## Ba2Sr2Hg3Ga (Pmm2), 1 + 1 superlattice
PET-OMat-S (machine-learned potential) results
Debye temperature from elastic wave velocities: 108.2 K

## ZnSnGePAs (P1)
GGA-PBEsol results
cell volume per atom: 21.5 Å³ per atom

## Hg2Cd2S2TeSe (R3m), 2 + 2 superlattice
PBEsol+D3(BJ) results
remark: doubtful: it includes the strain energy of another functional's geometry
E_f: -0.32 eV atom⁻¹

## TiPtGeSi (Pm)
SevenNet-0 (machine-learned potential) results
E_f: -0.58 eV atom⁻¹

## Cr6CuPt (P-4m2), 2 + 2 superlattice
SevenNet-0 (machine-learned potential) results
Hill-averaged shear modulus GH: 42.90 GPa
modulus of elasticity (Hill average): 121.8 GPa
ν_VRH: 0.419
longitudinal sound speed in the polycrystalline material: 5.625 km s⁻¹
polycrystalline shear wave velocity: 2.097 km s⁻¹
Debye temperature from elastic wave velocities: 308.3 K

## MoW3 (Immm)
r²SCAN+rVV10+SOC results
remark: doubtful: it includes the strain energy of another functional's geometry
E_f: 0.01 eV atom⁻¹

## TaZrInGa (P4mm)
WC results
electronic density of states near the Fermi level (within about 0.4 eV): 0.503 states/eV per atom

## Mg2Cd2Hg2S4TeSe (Cm), 2 + 2 superlattice
HSE results
E_f: -0.77 eV atom⁻¹

## In2Se2TeS (Cm), 1 + 1 superlattice
PET-MAD-S 1.6 (machine-learned potential) results
cell volume per atom: 27.9 Å³ per atom

## ordered Mg0.5Cd0.5Te (P-3m1), 3 + 3 superlattice
PET-OMat-S (machine-learned potential) results
cell volume per atom: 28.0 Å³ per atom

## SrMg2As2 (I4/mmm)
HSE results
density ρ: 3.906 g/cm3
mean NN distance: 2.824 Å
cell length a: 4.244 Å
c-axis lattice parameter: 13.50 Å
mean As–neighbor distance (4 nearest neighbors): 2.659 Å

## Zr6SnPb (P-6m2), 1 + 1 superlattice
r²SCAN results
E_f: -0.31 eV atom⁻¹